Simulation summary

clean TiN(100), MoOCl4 adsorbed on a full inhibitor layer of butanal (bound by butanal → C4H7O* + ½ H2; 5.6 per nm²), 1.78 nm² periodic slab model; rev-vdW-DF2//r2SCAN+rVV10 (remark: not checked against measurements; the adsorbed precursor is ionized, so this holds only at about one per cell); adsorption energy of the intact molecule, negative when bound -1.38 eV
NH₂/NH-terminated amorphous Si₃N₄ (4.3 NH₂/nm², 4.3 NH/nm²), bis(cyclopentadienyl)dihydridomolybdenum adsorbed on a full inhibitor layer of acetylacetone (enol) (bound by Hacac + NH2* → C5H7O2* + NH3; 3.4 per nm²), 1.16 nm² periodic slab model; r2SCAN+rVV10 (remark: not checked against measurements; one patch of a glass that a learned potential made; the slab has a lower form); adsorption energy of the intact molecule, negative when bound -0.68 eV
a-HfO₂ with a surface OH coverage of 6.7 per nm², HfI4 adsorbed on a full inhibitor layer of acetylacetone (enol) (bound by Hacac + OH* → C5H7O2* + H2O; 3.3 per nm²), 1.19 nm² periodic slab model; ωB97M-V//r2SCAN+rVV10 (remark: not checked against measurements; one patch of a glass that a learned potential made; the adsorbed precursor has a lower state, perhaps behind a barrier); adsorption energy of the intact molecule, negative when bound -0.67 eV
a-SiO₂ with a surface OH coverage of 4.1 per nm², (cyclopentadienyl)tris(dimethylamido)zirconium adsorbed, 1.45 nm² periodic slab model; r2SCAN+rVV10 (remark: not checked against measurements; one patch of a glass that a learned potential made; the slab has a lower form); adsorption energy of the intact molecule, negative when bound -1.37 eV
GaN(0001), with OH on three in four of the top Ga atoms and H2O on the rest, butanethiol adsorbed, 1.05 nm² cell; HSE06-D3(BJ)//r2SCAN+rVV10 (remark: not checked against measurements; the polar slab has an unscreened field; the slab has a lower form); adsorption energy of the intact molecule, negative when bound -0.67 eV
Si(100)-(2×1) surface with one OH and one H per dimer and all OH groups aligned on one side of the row, MoO2Cl2 adsorbed on a full inhibitor layer of (dimethylamino)trimethylsilane (bound by SiMe3(NMe2) + H* → SiC3H9* + C2H7N; 3.4 per nm²), 1.18 nm² periodic slab model; r2SCAN+rVV10 (remark: not checked against measurements); adsorption energy of the intact molecule, negative when bound -0.33 eV
a-TiO₂ with a surface OH coverage of 4.1 per nm², MoCl5 adsorbed on a full inhibitor layer of acetylacetone (enol) (bound by Hacac + OH* → C5H7O2* + H2O; 2.0 per nm²), 1.46 nm² periodic slab model; HSE06-D3(BJ)//r2SCAN+rVV10 (remark: not checked against measurements; includes a rearrangement of the surface; one patch of a glass that a learned potential made); adsorption energy of the intact molecule, negative when bound -1.14 eV
clean p(2×2)-reconstructed Ge(100) surface with asymmetric dimers, BCl3 adsorbed, 1.28 nm² periodic slab model; r2SCAN+rVV10 (remark: the adsorbed molecule has a nearly broken bond); adsorption energy of the intact molecule, negative when bound -0.99 eV
clean W(110), HfCl4 adsorbed on a full inhibitor layer of 1,2-ethanedithiol (bound by ethanedithiol → C2H4* + 2 S* + H2; 2.0 per nm²), less one molecule per cell,, 1.48 nm² periodic slab model; optB88-vdW//r2SCAN+rVV10 (remark: not checked against measurements); adsorption energy of the intact molecule, negative when bound -1.94 eV
a-Al₂O₃ with a surface OH coverage of 7.2 per nm², WCl5 adsorbed, 1.11 nm² periodic slab model; optB88-vdW//r2SCAN+rVV10 (remark: not checked against measurements; includes a surface proton's move; one patch of a glass that a learned potential made; the adsorbed molecule has a nearly broken bond; the slab has a lower form); adsorption energy of the intact molecule, negative when bound -2.13 eV
bare Ru(0001), bis(ethylcyclopentadienyl)ruthenium adsorbed on a full inhibitor layer of butanal (bound by butanal → C4H7O* + ½ H2; 3.8 per nm²), 1.57 nm² cell; r2SCAN+rVV10 (remark: not checked against measurements); adsorption energy of the intact molecule, negative when bound -0.82 eV
bare Cu(111), HfCl4 adsorbed on a full inhibitor layer of 1,2,4-triazole (bound by triazole → C2H2N3* + ½ H2; 5.4 per nm²), less one molecule per cell,, 1.48 nm² cell; r2SCAN+rVV10 (remark: not checked against measurements; the inhibitors move aside, over an unknown barrier); adsorption energy of the intact molecule, negative when bound -1.92 eV
native oxide of Co metal (wurtzite CoO(0001) model, 5.7 bridging OH groups per nm²), bis(cyclopentadienyl)dimethylhafnium adsorbed, 1.40 nm² periodic slab model; r2SCAN+rVV10 (remark: not checked against measurements); adsorption energy of the intact molecule, negative when bound -0.85 eV
bare Co(0001), HfCl4 adsorbed on a full inhibitor layer of (dimethylamino)trimethylsilane (bound by SiMe3(NMe2) → SiC5H14N* + ½ H2; 2.0 per nm²), less one molecule per cell,, 1.47 nm² cell; r2SCAN+rVV10 (remark: not checked against measurements); adsorption energy of the intact molecule, negative when bound -2.53 eV
clean C54-TiSi₂(001), HfCl4 adsorbed on a full inhibitor layer of ethanol (bound by EtOH → C2H5O* + H*; 5.1 per nm²), less one molecule per cell,, 1.57 nm² periodic slab model; optB88-vdW//r2SCAN+rVV10 (remark: not checked against measurements; the slab has a lower form); adsorption energy of the intact molecule, negative when bound -0.71 eV
disordered RuO2 layer on Ru(0001), with 3.8 OH per nm² (a model of ruthenium's native oxide), RuO4 adsorbed, 1.57 nm² cell; rev-vdW-DF2//r2SCAN+rVV10 (remark: not checked against measurements; a structure isn't fully relaxed; includes a rearrangement of the surface; its electronic state is in doubt; one patch of a glass that a learned potential made); adsorption energy of the intact molecule, negative when bound -1.70 eV